Computed values

1. Cu2AlGaSe4 (I-4): rSCAN formation energy -0.67 eV/atom
2. BaWAs3 (C2/m): PET-OMAD-S (machine-learned potential) formation energy -0.20 eV/atom
3. Cr2GaN (R-3m): DFT-r2SCAN formation energy -0.38 eV/atom
4. HgMoF6 (P63/mmc): vdW-DF2 formation energy -2.36 eV/atom
5. Pd9Ni2Au (P4/mmm): PET-OMat-S (machine-learned potential) formation energy -0.01 eV/atom
6. TaNb2Mn3 (I4/mmm): MACE-MPA-0 (machine-learned potential) formation energy -0.21 eV/atom
7. IrNi6Ag (P4/mmm): DFT-PBEsol formation energy 0.12 eV/atom
8. ψ-Au3In2: DFT (LDA) (remark: doubtful: it includes the strain energy of another functional's geometry) formation energy -0.16 eV/atom